First-principles data

## GeAs4Te7 [P-3m1], (0001) surface, ending in Te over As, Te and As, from the bulk band edges
HSE results
electron affinity: 4.27 eV

## Nb9PdAs7(10-10) [P-6], Nb-terminated, with Pd and NbAs beneath
r²SCAN results
work function Φ: 3.95 eV

## C49-titanium disilicide, In in dilute solid solution
r²SCAN results
remark: it replaces Si; with a chemical potential of -0.05 eV for the replaced atom
solution energy relative to the elemental solute: 1.15 eV

## Ca(N3)2 [Fddd], C on N's site, site 16g at 0.12 0.12 0.5
HSE results
remark: further charges may be stable
acceptor level (-/0) above E_v: 1.64 eV
acceptor level (-/0) below E_c: 3.13 eV

## ilmenite-type ZnTiO3 [R-3], Nb on Ti's site
DD-RSH-CAM results
donor level (0/+) above E_v: 4.41 eV
donor level (0/+) below E_c: 1.65 eV
acceptor level (-/0) above E_v: 5.43 eV
acceptor level (-/0) below E_c: 0.63 eV

## Ti6InSn(001) [Amm2], In-terminated, with Ti beneath
r²SCAN results
work function Φ: 4.47 eV

## VMoO5 [P4/n], (101) surface, ending in half a plane of O over O, half a plane of O and Mo, from the bulk band edges
r2SCAN+rVV10 results
ionisation energy: 6.82 eV

## nickel ultraphosphate(010) [P21/c], O-terminated, with O and O beneath, from the bulk band edges
HSE results
electron affinity: 3.44 eV